Calculated properties

## TlBiP2S7 (P21/c, monoclinic)
DFT (r2SCAN) results
energy separation ΔE to the next valence band: 0.13 eV

## Fr4KCl5 (Immm, orthorhombic)
r2SCAN+rVV10 results
energy separation ΔE to the next valence band: 0.00 eV

## ilmenite NaBiO3
DFT (r2SCAN) results
energy separation ΔE to the next valence band: 0.00 eV

## C6H4LiNO3 (C2/c, monoclinic)
r2SCAN+rVV10 results
energy separation ΔE to the next valence band: 0.00 eV

## K3Dy2HoSe6 (C2/m, monoclinic)
r2SCAN+rVV10 results
energy separation ΔE to the next valence band: 0.00 eV

## CsIn3O5 (Pnma, orthorhombic)
DFT (r2SCAN) results
energy separation ΔE to the next valence band: 0.00 eV

## CsKMo3O10 (P-1, triclinic)
DFT (r2SCAN) results
energy separation ΔE to the next valence band: 0.00 eV

## BaYMgNbO6 (P1, triclinic)
DFT (r2SCAN) results
energy separation ΔE to the next valence band: 0.10 eV

## Sb2S3 (C2/m, monoclinic)
r2SCAN+rVV10 results
energy separation ΔE to the next valence band: 0.00 eV

## C10H9FN2O4 (P-1)
r2SCAN+rVV10 results
energy separation ΔE to the next valence band: 0.01 eV

## NaNdP2S6 (P-1, triclinic)
DFT (r2SCAN) results
energy separation ΔE to the next valence band: 0.02 eV

## NaAg2InF6 (P21/c)
DFT (r2SCAN) results
energy separation ΔE to the next valence band: 0.00 eV

## Na2LiScCl6 (R3)
DFT (r2SCAN) results
energy separation ΔE to the next valence band: 0.01 eV

## C8H12N2O3 (P-1)
r2SCAN+rVV10 results
energy separation ΔE to the next valence band: 0.26 eV

## K4AgBr5 (I4, tetragonal)
r2SCAN+rVV10 results
energy separation ΔE to the next valence band: 0.02 eV

## Na2PtH6 (Fm-3m, cubic)
DFT (r2SCAN) results
energy separation ΔE to the next valence band: 0.00 eV

## ZnTa4S8 (F-43m)
DFT (r2SCAN) results
energy separation ΔE to the next valence band: 0.00 eV

## Sm2Zr2O7 (Fd-3m)
DFT (r2SCAN) results
energy separation ΔE to the next valence band: 0.00 eV

## Sn5(PO4)6 (R-3, rhombohedral)
DFT (r2SCAN) results
energy separation ΔE to the next valence band: 0.38 eV

## Pb2HfO6 (P42/mnm, tetragonal)
DFT (r2SCAN) results
energy separation ΔE to the next valence band: 0.21 eV

## NaTlTiCl6 (P312, trigonal)
r2SCAN+rVV10 results
energy separation ΔE to the next valence band: 0.91 eV

## CsRbZrF6 (P-31c, trigonal)
DFT (r2SCAN) results
energy separation ΔE to the next valence band: 0.00 eV

## BeSe2O5 (P-1, triclinic)
r2SCAN+rVV10 results
energy separation ΔE to the next valence band: 0.34 eV

## C6H4Cl2O2S (P21/c, monoclinic)
r2SCAN+rVV10 results
energy separation ΔE to the next valence band: 0.00 eV